Calculated properties

[PET-OMat-S (machine-learned potential)] MgZnO2 (P3m1), +1% biaxial strain in the (0001) plane: strain energy = 1.433 meV per atom, ⟨σ_∥⟩ (tension positive) = 1.860 GPa
[PET-OMat-S (machine-learned potential)] Ga5AlP6 (P3m1), +1% biaxial strain in the (0001) plane: strain energy = 2.538 meV per atom, ⟨σ_∥⟩ (tension positive) = 1.873 GPa
[CHGNet 0.3.0 (machine-learned potential)] alpha-quartz GeO2, -0.75% biaxial strain in the (11-20) plane: strain energy = 0.326 meV per atom, ⟨σ_∥⟩ (tension positive) = -0.476 GPa
[SevenNet-l3i5 (machine-learned potential)] Re3Mn3In2C2 (P4mm), +1% biaxial strain in the (110) plane (remark: not the ground state): strain energy = 2.467 meV per atom, ⟨σ_∥⟩ (tension positive) = 2.864 GPa
[SevenNet-0 (machine-learned potential)] HfSiO4 (P-6m2), -2% biaxial strain in the (10-10) plane: strain energy = 6.399 meV per atom, ⟨σ_∥⟩ (tension positive) = -2.151 GPa
[PET-OMAD-S (machine-learned potential)] Ga2AlBAs4 (P3m1), -4.5% uniaxial strain along [1-100]: strain energy = 14.09 meV per atom, uniaxial stress (+ tensile, − compressive) = -4.885 GPa
[r2SCAN] wurtzite ZnTe (P6_3mc), +3% biaxial strain in the (0001) plane, other dimensions held: strain energy = 17.69 meV per atom, ⟨σ_∥⟩ (tension positive) = 3.141 GPa
[PET-OMAD-S (machine-learned potential)] LaAgPbSb (P4/nmm), +1.5% biaxial strain in the (110) plane: strain energy = 3.497 meV per atom, ⟨σ_∥⟩ (tension positive) = 1.418 GPa
[PET-OMat-S+D3(BJ) (machine-learned potential)] Cd2Sb2Te5 (P-3m1), +1.5% uniaxial strain along [11-20]: strain energy = 0.970 meV per atom, uniaxial stress (+ tensile, − compressive) = 0.694 GPa
[PBE+D3(BJ)] Mo4S3Se3Te2 (P3m1), +0.8% biaxial strain in the (0001) plane: strain energy = 1.562 meV per atom, ⟨σ_∥⟩ (tension positive) = 1.754 GPa
[MACE-MPA-0 (machine-learned potential)] YGaAlN3 (Cm), +3% uniaxial strain along [100]: strain energy = 5.900 meV per atom, uniaxial stress (+ tensile, − compressive) = 4.842 GPa
[PBEsol] Ga3AlN4 (Pm), -3% biaxial strain in the (001) plane: strain energy = 25.62 meV per atom, ⟨σ_∥⟩ (tension positive) = -12.47 GPa